Simulation summary

The (0001) surface of NiGeTeO6 (P312) was studied in r2SCAN meta-GGA, where its surface energy equals 0.79 J m⁻².
Within r2SCAN meta-GGA, Au16Pd40Ta8C (P4mm, no. 99) (non-spin-polarized) is found to have an E_f of -0.29 eV per atom.
Within r2SCAN+rVV10, Bi2Rb3I6Cl3 (P-3m1, no. 164) is found to have a magnetization M of 0.00 μ_B/atom.
Ni3La2Ge5 (Ibam, no. 72) was studied in r2SCAN meta-GGA, where its bulk elastic modulus equals 110 GPa.
Within DD-RSH-CAM with spin-orbit coupling, Ag4HgGe2S7 (Cc) is found to have a calculated E_g^dir − E_g (DD-RSH-CAM) of 0.07 eV.
In6HgTe4 (P-1, no. 2) was studied in r2SCAN+rVV10, where its shear modulus equals 12 GPa and its Young's modulus (Y) equals 32 GPa.
Within r2SCAN meta-GGA, Cu3GaO6 (C2/m) is found to have a cell volume per atom of 11.1 Å^3/atom.
Within RPBE, Ta2Mo (I4/mmm) is found to have a H adsorption energy (RPBE) of -0.77 eV.
Within HSEsol, AlAgSeS (Cc, no. 9) is found to have a calculated E_g (direct) of 2.61 eV, a calculated energy gap including spin-orbit interaction of 2.59 eV, a density of 4.59 g/cm3 and a ΔE vs. competing phases of 4 meV/atom.
Within r2SCAN meta-GGA, Ni3Sc4Si (Pmm2, no. 25) is found to have a shear modulus of 29 GPa and a Young's modulus (Y) of 79 GPa.
Within r2SCAN meta-GGA, the (0001) surface of δ-WN (P-6m2) is found to have an E_vac − E_F of 5.97 eV. When WN (phase not stated) is measured, the work function is 5 eV.
the (101) HgPd5Sb surface (P4/mmm, no. 123) was studied in r2SCAN meta-GGA, where its surface energy equals 1.22 J m⁻².
Within r2SCAN meta-GGA, Zr3AlN2 (P63/mmc, no. 194) is found to have an E_f of -1.44 eV per atom.
Within r2SCAN meta-GGA, VLi2SiO5 (P4/nmm, no. 129) is found to have a shear modulus of 67 GPa and a Young's modulus (Y) of 169 GPa.
The (20-1) surface of Mn3CoB4 (Pm) was studied in r2SCAN meta-GGA, where its surface energy equals 2.61 J m⁻².
Substitutional Zn on the Al site in Al14Sr12O33 (I-4, no. 82) was studied in the study of a defect (r2SCAN, along one configuration coordinate), where its FWHM of the defect emission band at 300 K equals 0.64 eV and its defect electron-phonon coupling strength (Huang-Rhys S) equals 30.7.